Within PBE0, olivine-type NaGdGeO4 is found to have an average volume per atom of 14.3 Å³ per atom. La5Sb3 (space group P63/mcm) was studied in r2SCAN meta-GGA, where its average volume per atom equals 33.2 Å³ per atom.